{"formula": "Cr8PaSn7GeAs7O48", "sg": "Cmm2", "xc": "r²SCAN+U", "volume [Å³/atom]": 10.5}